Calculated properties

We ran HSE06 on an Al vacancy near the interface of Si3N4 on polar Al0.25Ga0.75N surfaces (interface 1, metal-polar (0001) surface of Al0.25Ga0.75N adjoining Si3N4: site 5.8 Å within Al0.25Ga0.75N, bonded to 4 N) (remark: one site in one model; a metastable level; a broken-symmetry spin state; this method missed its lab check) and found that its vertical charge transition level above the Al0.25Ga0.75N VBM (charge +1 → 0) is 1.23 eV, its energy gained by relaxing the defect in charge state 0 from the geometry of charge state +1 is 0.37 eV, its vertical charge transition level above the Al0.25Ga0.75N VBM (charge 0 → +1) is 0.50 eV, its energy gained by relaxing the defect in charge state +1 from the geometry of charge state 0 is 0.36 eV and its mass-weighted atomic displacement on charge capture or emission, ΔQ (+1/0) is 1.5 amu^½ Å.